Formula & System & Method & Remark & ¹¹⁵In quadrupolar coupling constant C_Q [MHz] & Asymmetry parameter η of the electric field gradient tensor \\
\hline
low-density amorphous structure of InGaZnO$_4$ at 5.53 grams per cubic centimetre & In atom (neighbours O at 2.06, 2.19, 2.24 and 2.32 Å; H at 1.73 Å; nearest metal Zn at 2.94 Å; 1.73 Å from the defect) at an O vacancy holding one H (charge +1; as H on metal; the missing O was bonded to 3 Ga and 1 Zn; nearest metals Ga at 2.1 Å, Zn at 2.2 Å, Ga at 2.4 Å, Ga at 2.5 Å and Ga at 3.1 Å) & LAK on r2SCAN geometries & such values missed their lab check, which had only other elements; a learned potential made the glass; the structure isn't a minimum in HSE06 & -314 & 0.61 \\